Simulation summary

1. molybdenum mononitride (MoN) (P63/mmc), under biaxial strain of -1.2% in the (10-10) plane: PBEsol lowest optical phonon at the zone centre (negative if imaginary) 119.1 cm⁻¹
2. α-Bi2SeO5 (Aem2), under uniaxial strain of +1.6% in the [001] direction: MACE-MPA-0+D3(BJ) (machine-learned potential) lowest optical phonon at the zone centre (negative if imaginary) -40.83 cm⁻¹
3. Al1 Ga3 P2 Sb2 (Cmm2), under uniaxial strain of +4.5% in the [001] direction: PBEsol lowest optical phonon at the zone centre (negative if imaginary) 61.11 cm⁻¹
4. Al3 Cu2 Hf1 Ni1 Ti2 (Amm2): MACE-MPA-0 (machine-learned potential) lowest optical phonon at the zone centre (negative if imaginary) 101.3 cm⁻¹
5. N1 P1 V2 (P63/mmc): PET-OMAD-S (machine-learned potential) lowest optical phonon at the zone centre (negative if imaginary) 135.9 cm⁻¹
6. ceria (cerium dioxide), under uniaxial strain of +0.8% in the [110] direction: r²SCAN lowest optical phonon at the zone centre (negative if imaginary) 265.8 cm⁻¹, mean lattice thermal conductivity at 300 K 13.38 W/(m K), mean lattice thermal conductivity at 300 K with a single isotope of each element 13.40 W/(m K) [observed: unstrained CeO2 (Fm-3m): thermal conductivity 11.5 W/(m K) (ceramic, 311 K, not fully dense, bulk density 6.20 g/cm3, high vacuum apparatus)]
7. Au1 Ba1 In3 (I4mm), under biaxial strain of -1% in the (110) plane: PBEsol lowest optical phonon at the zone centre (negative if imaginary) 43.57 cm⁻¹
8. As1 Cl1 Te1 (P3m1): r2SCAN+D3(BJ) lowest optical phonon at the zone centre (negative if imaginary) 89.81 cm⁻¹
9. Al1 As3 Sb2 (P-3m1): PET-MAD-S 1.6 (machine-learned potential) lowest optical phonon at the zone centre (negative if imaginary) -89.41 cm⁻¹
10. La1 Rh1 Te1 (F-43m): PBEsol lowest optical phonon at the zone centre (negative if imaginary) 99.61 cm⁻¹, birefringence (extraordinary less ordinary index) 0.000
11. Ir3Cu (P4/mmm): HSE06 lowest optical phonon at the zone centre (negative if imaginary) 112.9 cm⁻¹
12. C3 Ge1 Zr2 (P3m1): MACE-MPA-0 (machine-learned potential) lowest optical phonon at the zone centre (negative if imaginary) 14.67 cm⁻¹
13. Br1 Cl4 Cs2 I1 S1 (I4mm): MACE-MPA-0 (machine-learned potential) lowest optical phonon at the zone centre (negative if imaginary) 16.09 cm⁻¹
14. L12 TaIr3, at p = 2 GPa: HISS lowest optical phonon at the zone centre (negative if imaginary) 136.0 cm⁻¹
15. loellingite iron diarsenide: MACE-MPA-0 (machine-learned potential) lowest optical phonon at the zone centre (negative if imaginary) 115.3 cm⁻¹
16. Al2 Ir1 Pt2 (P-3m1), at p = 20 GPa: PBEsol lowest optical phonon at the zone centre (negative if imaginary) 143.8 cm⁻¹
17. Mn2 O6 Y1 (P-31m): r²SCAN lowest optical phonon at the zone centre (negative if imaginary) 154.7 cm⁻¹
18. Al3 Au2 Hf1 Ir1 Ti2 (Amm2): PBEsol lowest optical phonon at the zone centre (negative if imaginary) 87.35 cm⁻¹, electron-phonon coupling constant λ 0.374, electrons' mean free path at 300 K 3.517 nm
19. Ti2Cr (Cmcm), -1.5% biaxial strain in the (001) plane: r²SCAN lowest optical phonon at the zone centre (negative if imaginary) 117.8 cm⁻¹
20. TiNi2 (Cmcm), -1% uniaxial strain along [010]: MEAM (force field) (remark: doubtful: it relaxed to a cell whose proportions differ from the given one's by over 8%) lowest optical phonon at the zone centre (negative if imaginary) 129.6 cm⁻¹
21. Ag1 Ba2 Cu1 (R3m), (11-20) in-plane biaxial strain of -3%, no out-of-plane cell relaxation: HSE06 lowest optical phonon at the zone centre (negative if imaginary) 47.49 cm⁻¹
22. Al2 As1 B1 P2 (P3m1): PBEsol lowest optical phonon at the zone centre (negative if imaginary) 86.88 cm⁻¹
23. Hg1 Se1 Te2 Zn2 (Imm2), under uniaxial strain of -0.5% in the [010] direction: Stillinger-Weber (force field) lowest optical phonon at the zone centre (negative if imaginary) 55.12 cm⁻¹
24. B2 Fe1 Rh1 Sr1 (I-4m2): SevenNet-l3i5 (machine-learned potential) lowest optical phonon at the zone centre (negative if imaginary) 74.05 cm⁻¹